Simulation summary

1. a-SiO2 with a surface OH coverage of 4.1 per nm², Si3H8 adsorbed, 1.45 nm² periodic slab model: rev-vdW-DF2//r2SCAN+rVV10 (remark: not checked against measurements; one patch of a glass that a learned potential made; the slab has a lower form) molecular adsorption energy (negative if bound) -0.64 eV